Nb5MoSn2 (P-4m2), (100) surface, ending in Nb2Sn over Nb and, on the other side, ending in Nb over NbMoSn
functional: r²SCAN
average surface formation energy: 2.21 J m-2
mean direction-averaged surface stress (tensile positive): 2.6 N/m

CdCu2SiSe2S2 (C2), (201) facet, terminated by Cu over Se and, on the other side, terminated by S over Si
functional: r²SCAN
average surface formation energy: 0.48 J m-2
mean direction-averaged surface stress (tensile positive): 0.1 N/m